- tetragonal Bi1 Mg2 Pd1 (space group P4/mmm, No. 123): PET-OMat-S (machine-learned potential) (remark: doubtful: it relaxed to a cell whose proportions differ from the given one's by over 8%; without LO-TO splitting) highest phonon wavenumber at q = 0 (without LO–TO splitting) 252 cm⁻¹
- tetragonal B2 Fe1 Ta2 (space group P4/mbm, No. 127), Ga on the B site (Ga_B), 1 of 12 replaced: PBEsol substitutional energy 2.69 eV
- monoclinic Bi3 In1 Te6 (space group Cm, No. 8), Zr on the Bi site (Zr_Bi) (site 3 of 3), 1 of 9 replaced: HSE06+D3(BJ) (remark: doubtful) net magnetic moment of the simulation cell (spin only) 0.000 Bohr magnetons, highest spin moment of any atom 0.000 Bohr magnetons
- (001)-oriented monoclinic Ni2 Si4 Ti3 surface (space group C2/m, No. 12), 20.4 Å thick: HSE06 work function 3.88 eV
- tetragonal Hf1 Mo1 O4 (space group I41/amd, No. 141): PET-OMat-S (machine-learned potential) lowest ω_opt(Γ) (< 0 if imaginary) 97.22 cm⁻¹
- (100)-oriented tetragonal Li1 O4 P1 Zn1 surface (space group I-4, No. 82), 4.7 Å thick: vdW-DF3-opt1 EA 3.94 eV
- TaPt2Ni (space group Pmmn): EAM (force field) volume 14.6 Å³ per atom
- (11-20)-oriented C40 TiSi2 surface (space group P6222, No. 180), 8.6 Å thick: vdW-DF2 (remark: doubtful: it includes the strain energy of another functional's geometry) specific surface energy 1.42 J/m^2
- tetragonal Ga9 Sc1 Y2 (space group P4/mmm, No. 123), neutral Ga vacancy defect (Vac_Ga) (site 3 of 4), vs. pure elements, 48 atoms/cell: MACE-MPA-0 (machine-learned potential) E_form 0.83 eV
- hexagonal Co1 F3 Fr1 (space group P63/mmc, No. 194), neutral Co vacancy defect (Vac_Co), vs. pure elements, 30 atoms/cell: PBEsol E_form -0.28 eV
- (11-20)-oriented rhombohedral Au1 Ni1 Pd2 surface (space group R-3m, No. 166), 8.3 Å thick: PBEsol calculated energy band gap 0.00 eV
- orthorhombic Al1 La1 (space group Cmcm, No. 63), Cd on the Al site (Cd_Al) (4-fold site), 12.5% Cd-doped: r2SCAN-L DOS within ~0.4 eV of E_F 0.695 states/eV per atom
- monoclinic Al1 As4 In7 P4 (space group Pm, No. 6), neutral antisite Al on the P sublattice (Al_P) (site 3 of 4), vs. pure elements, 32 atoms/cell: r2SCAN (remark: doubtful) E_form 2.46 eV
- Sc3Pt2Al (space group Immm), (100) surface, 7.1 Å film: PBEsol DOS within ~0.2 eV of E_F 0.717 states/eV per atom
- rhombohedral C2 Nb1 V2 (space group R-3m, No. 166): PBEsol (remark: without LO-TO splitting) highest phonon wavenumber at q = 0 (without LO–TO splitting) 645 cm⁻¹
- orthorhombic Ge2 La1 Rh1 (space group Cmcm, No. 63): HSE06 calculated energy band gap 0.00 eV